First-principles data

r2SCAN meta-GGA gives half-Heusler TiNiSb a ρ of 7.34 g/cm3, a cohesion energy of 4.51 eV/atom and a density of states at the Fermi energy of 0.94 per eV per atom. r²SCAN+rVV10 gives rhombohedral Rb3CuSe2 in R-3c a ρ of 3.56 g/cm3, a ΔE vs. competing phases of -11 meV per atom and a cohesion energy of 3.04 eV/atom. DFT (PBEsol) predicts that cubic LiMg2Au in Fm-3m has a ρ of 6.07 g/cm3 and a density of states at the Fermi energy of 0.33 per eV per atom. r2SCAN meta-GGA gives As8O4 in I-42m a ρ of 4.23 g/cm3, a ΔE vs. competing phases of 214 meV per atom and a cohesion energy of 3.32 eV/atom.